SrYZnTaO6 [F-43m] by PBEsol+U => calculated smallest direct gap 3.168 eV
MgInAlO4 (magnesium indium aluminum oxide) [Imma] by BLYP => calculated smallest direct gap 2.373 eV